Relaxed structures from a DFT study of MoS2 (P63/mmc); 2H polytype, in tension along [10-10]

They can include metastable forms, forms that only their symmetry keeps from distorting, and reference structures, such as a clean host or a free molecule. Many lattices were held, and may come from another functional.

The crystal (MoS2), relaxed in r2SCAN+rVV10 with its tensile strain held at 1% and its other strains free:
{"group": "Cmcm", "cell": {"a": 3.166, "b": 5.553, "c": 12.409}, "sites": [["Mo", "4c", 0, 0.3332, 0.25], ["S", "8f", 0, 0.3341, 0.625]]}

The crystal (MoS2), relaxed in r2SCAN+rVV10 with its tensile strain held at 2.5% and its other strains free:
{"group": "Cmcm", "cell": {"a": 3.155, "b": 5.635, "c": 12.378}, "sites": [["Mo", "4c", 0, 0.3325, 0.75], ["S", "8f", 0, 0.3356, 0.1252]]}

The crystal (MoS2), relaxed in r2SCAN+rVV10 with its tensile strain held at 5% and its other strains free:
{"group": "Cmcm", "cell": {"a": 3.138, "b": 5.773, "c": 12.319}, "sites": [["Mo", "4c", 0, 0.3308, 0.75], ["S", "8f", 0, 0.3385, 0.1254]]}

The crystal (MoS2), relaxed in r2SCAN+rVV10 with its tensile strain held at 7.5% and its other strains free:
{"group": "Cmcm", "cell": {"a": 3.122, "b": 5.91, "c": 12.254}, "sites": [["Mo", "4c", 0, 0.1715, 0.75], ["S", "8f", 0, 0.1586, 0.1255]]}

The crystal (MoS2), relaxed in r2SCAN+rVV10 with its tensile strain held at 10% and its other strains free:
{"group": "Cmcm", "cell": {"a": 3.106, "b": 6.047, "c": 12.206}, "sites": [["Mo", "4c", 0, 0.3275, 0.75], ["S", "8f", 0, 0.3428, 0.1258]]}

The crystal (MoS2), relaxed in r2SCAN+rVV10 with its tensile strain held at 12.5% and its other strains free:
{"group": "Cmcm", "cell": {"a": 3.091, "b": 6.185, "c": 12.166}, "sites": [["Mo", "4c", 0, 0.1731, 0.25], ["S", "8f", 0, 0.1567, 0.6262]]}

The crystal (MoS2), relaxed in r2SCAN+rVV10 with its tensile strain held at 15% and its other strains free:
{"group": "Cmcm", "cell": {"a": 3.076, "b": 6.322, "c": 12.134}, "sites": [["Mo", "4c", 0, 0.3254, 0.75], ["S", "8f", 0, 0.3445, 0.1265]]}

The crystal (MoS2), relaxed in r2SCAN+rVV10 with its tensile strain held at 17.5% and its other strains free:
{"group": "Cmcm", "cell": {"a": 3.064, "b": 6.46, "c": 12.091}, "sites": [["Mo", "4c", 0, 0.1776, 0.75], ["S", "8f", 0, 0.1535, 0.1268]]}

The crystal (MoS2), relaxed in r2SCAN+rVV10 with its tensile strain held at 20% and its other strains free:
{"group": "Cmcm", "cell": {"a": 3.049, "b": 6.597, "c": 12.047}, "sites": [["Mo", "4c", 0, 0.3176, 0.75], ["S", "8f", 0, 0.35, 0.1269]]}

The crystal (MoS2), relaxed in r2SCAN+rVV10 with its tensile strain held at 22.5% and its other strains free:
{"group": "Cmcm", "cell": {"a": 3.038, "b": 6.735, "c": 11.999}, "sites": [["Mo", "4c", 0, 0.3144, 0.75], ["S", "8f", 0, 0.3511, 0.1269]]}

The crystal (MoS2), relaxed in r2SCAN+rVV10 with its tensile strain held at 27.5% and its other strains free:
{"group": "Cmcm", "cell": {"a": 3.021, "b": 7.01, "c": 11.927}, "sites": [["Mo", "4c", 0, 0.1931, 0.25], ["S", "8f", 0, 0.1479, 0.6269]]}

The crystal (MoS2), relaxed in r2SCAN+rVV10 with its tensile strain held at 30% and its other strains free:
{"group": "Cmcm", "cell": {"a": 3.013, "b": 7.147, "c": 11.918}, "sites": [["Mo", "4c", 0, 0.3007, 0.25], ["S", "8f", 0, 0.3534, 0.6268]]}

The crystal (MoS2), relaxed in r2SCAN+rVV10 with its tensile strain held at 25% and its other strains free:
{"group": "Cmcm", "cell": {"a": 3.029, "b": 6.872, "c": 11.967}, "sites": [["Mo", "4c", 0, 0.1895, 0.25], ["S", "8f", 0, 0.148, 0.627]]}

The crystal (MoS2), relaxed in rev-vdW-DF2 with its tensile strain held at 1% and its other strains free:
{"group": "Cmcm", "cell": {"a": 3.161, "b": 5.544, "c": 12.345}, "sites": [["Mo", "4c", 0, 0.1667, 0.75], ["S", "8f", 0, 0.1659, 0.1232]]}

The crystal (MoS2), relaxed in rev-vdW-DF2 with its tensile strain held at 2.5% and its other strains free:
{"group": "Cmcm", "cell": {"a": 3.151, "b": 5.626, "c": 12.316}, "sites": [["Mo", "4c", 0, 0.3328, 0.75], ["S", "8f", 0, 0.3356, 0.1235]]}

The crystal (MoS2), relaxed in rev-vdW-DF2 with its tensile strain held at 5% and its other strains free:
{"group": "Cmcm", "cell": {"a": 3.136, "b": 5.763, "c": 12.258}, "sites": [["Mo", "4c", 0, 0.3306, 0.75], ["S", "8f", 0, 0.3388, 0.1237]]}

The crystal (MoS2), relaxed in rev-vdW-DF2 with its tensile strain held at 7.5% and its other strains free:
{"group": "Cmcm", "cell": {"a": 3.12, "b": 5.901, "c": 12.201}, "sites": [["Mo", "4c", 0, 0.1707, 0.75], ["S", "8f", 0, 0.1588, 0.124]]}

The crystal (MoS2), relaxed in rev-vdW-DF2 with its tensile strain held at 10% and its other strains free:
{"group": "Cmcm", "cell": {"a": 3.106, "b": 6.038, "c": 12.146}, "sites": [["Mo", "4c", 0, 0.1717, 0.25], ["S", "8f", 0, 0.1572, 0.6243]]}

The crystal (MoS2), relaxed in rev-vdW-DF2 with its tensile strain held at 12.5% and its other strains free:
{"group": "Cmcm", "cell": {"a": 3.092, "b": 6.175, "c": 12.099}, "sites": [["Mo", "4c", 0, 0.327, 0.75], ["S", "8f", 0, 0.3444, 0.1246]]}

The crystal (MoS2), relaxed in rev-vdW-DF2 with its tensile strain held at 15% and its other strains free:
{"group": "Cmcm", "cell": {"a": 3.079, "b": 6.312, "c": 12.052}, "sites": [["Mo", "4c", 0, 0.325, 0.75], ["S", "8f", 0, 0.3462, 0.125]]}

The crystal (MoS2), relaxed in rev-vdW-DF2 with its tensile strain held at 17.5% and its other strains free:
{"group": "Cmcm", "cell": {"a": 3.066, "b": 6.449, "c": 12.012}, "sites": [["Mo", "4c", 0, 0.1776, 0.75], ["S", "8f", 0, 0.1518, 0.1253]]}

The crystal (MoS2), relaxed in rev-vdW-DF2 with its tensile strain held at 20% and its other strains free:
{"group": "Cmcm", "cell": {"a": 3.054, "b": 6.587, "c": 11.971}, "sites": [["Mo", "4c", 0, 0.1812, 0.25], ["S", "8f", 0, 0.1492, 0.6256]]}

The crystal (MoS2), relaxed in rev-vdW-DF2 with its tensile strain held at 22.5% and its other strains free:
{"group": "Cmcm", "cell": {"a": 3.044, "b": 6.724, "c": 11.928}, "sites": [["Mo", "4c", 0, 0.1848, 0.25], ["S", "8f", 0, 0.1472, 0.6257]]}

The crystal (MoS2), relaxed in rev-vdW-DF2 with its tensile strain held at 25% and its other strains free:
{"group": "Cmcm", "cell": {"a": 3.033, "b": 6.861, "c": 11.886}, "sites": [["Mo", "4c", 0, 0.1884, 0.25], ["S", "8f", 0, 0.1459, 0.6258]]}

The crystal (MoS2), relaxed in rev-vdW-DF2 with its tensile strain held at 30% and its other strains free:
{"group": "Cmcm", "cell": {"a": 3.017, "b": 7.135, "c": 11.821}, "sites": [["Mo", "4c", 0, 0.3018, 0.25], ["S", "8f", 0, 0.3564, 0.6256]]}

The crystal (MoS2), relaxed in rev-vdW-DF2 with its tensile strain held at 27.5% and its other strains free:
{"group": "Cmcm", "cell": {"a": 3.026, "b": 6.998, "c": 11.849}, "sites": [["Mo", "4c", 0, 0.1929, 0.25], ["S", "8f", 0, 0.145, 0.6256]]}

The crystal (MoS2), relaxed in rev-vdW-DF2 with its tensile strain held at 32.5% and its other strains free:
{"group": "Cmcm", "cell": {"a": 3.013, "b": 7.273, "c": 11.802}, "sites": [["Mo", "4c", 0, 0.2033, 0.75], ["S", "8f", 0, 0.1434, 0.1254]]}
